hcp Ru(0001) / ~4 Å melt-quenched TiO / hcp Ru(0001) junction, min. energy over 3 small samples, stack read from bottom to top, orientation relationship: close-packed rows parallel | DFT (r2SCAN) (remark: this method missed its lab check; a learned potential made the glass) | W_sep,rigid at the weakest cut 3.34 J m-2 | relaxed W_sep at the weakest rigid cut 1.50 J m-2 | rigid-cut work of separation, lower Ru/TiO 4.25 J m-2 | rigid W_sep between the TiO and the upper Ru 4.37 J m-2
trigonal SiO2 (silica) (space group P3_121, trigonal), decohesion between adjacent (10-11) planes, α-quartz polymorph, O/O terminations, corrugated fracture surfaces overlapping by 0.76 Å along the plane normal | DFT (r2SCAN) (remark: not checked against measurements; the electronic state may change as the cut opens; this cut was chosen for its relaxed work, and a flat one may break fewer bonds; the indices depend on the axes' setting, which may be turned 180° about c from the usual one) | unrelaxed work of separation (both surfaces combined) 6.11 J m-2 | opening displacement at peak traction 0.53 Å | rigid separation energy per cut bond 6.45 eV